Formula, Space group, Theory, Result
rhombohedral La6CoIr2Pd, "R3, #146", DFT (r2SCAN), Ir 5d orbital occupancy per atom 8.0; occupied Ir 5d band centre relative to EF -2.77 eV; Pd 4d orbital occupancy per atom 9.2; occupied Pd 4d band centre relative to EF -3.57 eV
SrPtZn6, P4/mmm, DFT (r2SCAN), formation enthalpy -0.29 eV/atom
BaLa3Mg4, Pmmm, DFT (r2SCAN), hyperbolic spectral bandwidth Δ(ħω) 0.00 eV; mean imaginary dielectric constant ε₂ due to interband transitions at wavelengths of 800 to 2500 nm 30
orthorhombic LaAg5Se4, "Immm, #71", DFT (r2SCAN), real part of the relative permittivity at 633 nm 9.6; ε2 at 633 nm 3.2
monoclinic Ti4TaIn, "C2/m, #12", DFT (r2SCAN), density of electronic states at εF 1.02 per eV per atom
monoclinic Rh4SnAs3, "Pm, #6", DFT (r2SCAN), elastic modulus c44 77.8 GPa; elastic modulus c55 76.6 GPa; elastic modulus c66 79.5 GPa; elastic modulus c15 7.5 GPa; elastic modulus c25 2.2 GPa; elastic modulus c35 -5.3 GPa
triclinic NaGdP2S6, "P-1, #2", DFT (r2SCAN), absolute value of the nuclear quadrupole coupling constant of gadolinium 223 MHz; highest Gd NQR frequency 125 MHz
Ba2AgAu6Bi, C2/m, DFT (r2SCAN), zz component of the Bi electric-field-gradient tensor in its principal axis system 67.7 ×10²¹ V/m²; EFG asymmetry (Bi) 0.85; absolute value of the nuclear quadrupole coupling constant of bismuth 691 MHz; highest Bi NQR frequency 108 MHz